Formula; Space group; System; Functional; Surface energy [J/m²]
(1 1 -1) Ba2TlSbO6 surface; No. 12; -; r²SCAN; 1.07
(1 0 2) CdBaS2 surface; No. 62; -; r²SCAN+rVV10; 0.68
Hf3ZrO8; I-42m; (001) surface; r²SCAN; 1.40
(1 0 4) Pd3Hf5 surface; No. 123; -; r²SCAN; 1.69
(1 0 -1) Ga2AgKO4 surface; No. 7; -; r²SCAN; 0.94
(10-11) CrH3F6 surface; No. 148; -; r²SCAN+U+rVV10; 0.38
(1 0 1) Ga2W surface; No. 63; -; r²SCAN; 1.76
(0 1 1) CdLuAsSe surface; No. 62; -; r²SCAN+rVV10; 0.70
(1 1 -2) NbTi5C4 surface; No. 12; -; r²SCAN; 1.88
SrO2; C2/c; (111) surface; r²SCAN; 0.65
(0 0 1) GaNa2F5 surface; No. 63; -; r²SCAN; 0.32
(1 1 0) AlGa4ZnIr6 surface; No. 99; -; r²SCAN; 1.66